{"formula": "amorphous phase of InGaZnO4 (270 K/ps quench)", "case": "O atom (bonded to 1 In, 2 Ga and 1 Zn at 1.88 to 2.34 Å), quenched structure 5, no defects", "xc": "LAK on r2SCAN geometries", "remark": "such values missed their lab check; a learned potential made the glass", "oxygen-17 quadrupolar coupling C_Q [MHz]": -2.88}